When W<sub>B</sub> in Al<sub>7</sub>BN<sub>8</sub> (Cm) (alloy with ordered site occupancies) is calculated with DD-RSH-CAM, the nearest-neighbour W–N distance, charge state 0 is 2.06 Å, the W dopant offset from the lattice site at q = 0 is 0.27 Å, the nearest-neighbour W–N distance, charge state -1 is 2.15 Å, the W dopant offset from the lattice site at q = -1 is 0.28 Å, the nearest-neighbour W–N distance, charge state -3 is 2.13 Å and the W dopant offset from the lattice site at q = -3 is 0.27 Å.